{"formula": "Mg8CuAs6", "sg": "P31m", "xc": "DFT-r2SCAN", "heat of formation [eV atom⁻¹]": -0.64}
{"formula": "Sr3TaO5", "sg": "Cm, no. 8", "xc": "DFT-r2SCAN", "heat of formation [eV atom⁻¹]": -3.02}